Computed values

compound & space group & case & theory & remark & result \\
\hline
fcc Ir(111) / 1 atomic plane of bcc W(110) / fcc Ir(111) junction & - & lowest layer named first, shared in-plane supercell holding 15:14:15 surface cells, peak strain 1.8%, angle between close-packed rows across the lower interface 11°, across the upper 11°, metal on the two sides in twinned orientations & r2SCAN & an idealized interface; a layer is distorted or partly rebuilt & layer spacing where the lower iridium meets the tungsten 2.18 Å; minimum Ir-W distance between the bottom Ir layer and the W layer 2.67 Å \\
OH-terminated amorphous InGaZnO₄ (6.9 OH nm⁻²) & - & N atom (bonded to 2 C, and to Zn of the surface) of intact adsorbed pyridine, surface concentration Γ = 0.86 nm⁻² & r²SCAN on r²SCAN+rVV10 geometries & one small patch, and a learned potential made the glass; the surface is metastable, as it has a lower form; a bond of the surface opens & Bader effective charge of nitrogen in the ground state -1.33 e; final-state Bader charge of N, including the core-hole charge -1.21 e; Bader electrons gained by the adsorbate upon core-hole creation (overestimates the charge transfer) 0.19 \\
Ru self-diffusion along the (21-31) twin boundary in hcp Ru & - & - & r2SCAN & this method missed its lab check & Q ∥ [1̄21̄3̄] (incl. any defect formation) 2.37 eV; activation energy including any defect formation (in the plane, perpendicular to [-12-1-3]) 2.37 eV; activation energy in the easiest direction minus the bulk value -2.90 eV \\
Ir & Fm-3m & V on Ir's site at the top of the slip by 1/6[11-2] on (111) & r2SCAN & - & Bader charge of V at the site nearest the fault plane 1.39 e; distance between vanadium and its closest atom, for V on the site nearest the fault plane 2.644 Å; QTAIM charge of V at a site remote from the fault 1.39 e; nearest-neighbor distance of V far from the fault 2.683 Å; relaxation volume far from the fault -1.4 Å^3 \\
Al₂O₃ on (0001)-oriented Al₀.₂₅Ga₀.₇₅N & - & Al atom (bonded to 5 O at 1.81 to 1.97 Å; 2.1 Å from the defect's centre; 1.8 Å into the amorphous Al2O3 from the interface at the Ga face (0001) of Al0.25Ga0.75N) at an O vacancy (charge 0; 0.8 Å into the amorphous Al2O3 from the interface at the Ga face (0001) of Al0.25Ga0.75N) in a stack & r²SCAN ΔSCF on HSE06 geometries & atoms' shifts narrowly missed their lab check; one small model of the interface; the glass has partly ordered; the frozen core made Al's shifts 12% off in test molecules; includes this model's interface dipole & Al 2p CLS vs. the mean BE in the defect-free Al₀.₂₅Ga₀.₇₅N interior 1.07 eV \\
Al₃Ni₂ & P3̄m1 & (011̄2) surface, axes: 4.0 × 4.0 × 4.9 Å & r²SCAN+rVV10//rev-vdW-DF2 & not checked against measurements & work function 4.8 eV \\
a-Si₃N₄ slab terminated by NH₂ (4.3 nm⁻²) and NH (4.3 nm⁻²) & - & reaction N-H* + Mo(NMe2)4 → N-Mo(NMe2)3* + HNMe2 (Mo(NMe2)4 = tetrakis(dimethylamido)molybdenum) at a full inhibitor layer of acetylacetone (enol) (bound by Hacac + NH2* → C5H7O2* + NH3; 3.4 per nm²), less one molecule per cell,, 10 Pa gas pressure, 1.16 nm² cell & transition-state theory on rev-vdW-DF2//r²SCAN+rVV10 & not checked against measurements; its edge-sharing tetrahedra may be unusually reactive; its electronic state is in doubt; one patch of a glass that a learned potential made; the slab has a lower form; with estimated vibrations & log10 of the reverse rate constant in s⁻¹ at 250 °C 3.6 \\
cleavage of the SnH₂Cl–Cl bond in gas-phase SnH₂Cl₂ & - & - & CCSD(T)//ωB97X-D3(BJ) & not checked against measurements & dissociation energy at 0 K 3.90 eV \\
α-cristobalite SiO2(101) with 4.9 single silanols per nm² & - & band of the rock of CH3 bonded to N (mixed with the antisymmetric deformation of CH3 bonded to N; the highest in wavenumber of 3 such; 2 modes per cell) at the reacting site after the step O-H* + HfCp(NMe2)3 → O-Hf(C5H5)(NMe2)2* + HNMe2, 1.6 nm² cell & rev-vdW-DF2 & such values missed their lab check in r2SCAN+rVV10; the product may have lower forms & intensity-weighted average harmonic wavenumber 1238 cm-1 \\
amorphous Al₂O₃ surface with an OH density of 7.2 nm⁻² & - & reaction O-H* + MoO2Cl2 → O-MoO2Cl* + HCl at a full inhibitor layer of iodoethane (bound by EtI + H* → C2H5* + HI; 4.5 per nm²), surface cell area 1.11 nm² & rev-vdW-DF2//r²SCAN+rVV10 & not checked against measurements; one patch of a glass that a learned potential made; the separated products may be too high; the slab has a lower form & overall reaction energy, separated reactants to separated products -0.30 eV \\
Ge(100)-(2×1), with one H on each dimer atom & - & band of the rock of CH3 bonded to Si (the highest in wavenumber of 3 such; 3 modes per cell) at the reacting site after the step Ge-H* + SiMe3(NMe2) → Ge-SiMe3* + HNMe2, 1.3 nm² cell & PBEsol & the product may have lower forms & intensity-weighted average harmonic wavenumber 815 cm-1 \\
porous low-k organosilicate glass (SiCOH) with two methyl groups per three Si atoms (simulated as Si₂₇C₁₈O₄₅H₅₄) & - & reaction Si-CH3 + H2O → Si-OH + CH4 of one molecule with one Si-CH3 bond, attack at the Si of one SiO3C1 unit, 1.84 Å bond taken as typical, leaving C attached to 3 H and 1 Si at 110°, 111° and 111° to this bond & transition-state theory on r²SCAN+rVV10 & not checked against measurements; the glass is a bond-switching model; no tunnelling or back reaction & log10 of the frequency factor in s⁻¹ at 25 °C, zero-point term included 13.5; log₁₀ k (k in s⁻¹, from the reactant complex, 400 °C) -4.9; base-10 logarithm of the per-bond reaction rate in s⁻¹ under equilibrium with the gas phase (p = 1 bar, T = 400 °C) -8.2; log10 of the frequency factor in s⁻¹ at 400 °C, zero-point term included 12.3; log₁₀ k (k in s⁻¹, from the reactant complex, 900 °C) 2.1; base-10 logarithm of the per-bond reaction rate in s⁻¹ under equilibrium with the gas phase (p = 1 bar, T = 900 °C) -2.3 \\